1. Mn1 Pt2 Se6, sheet: DFT-PBEsol E_vac − E_VBM 5.42 eV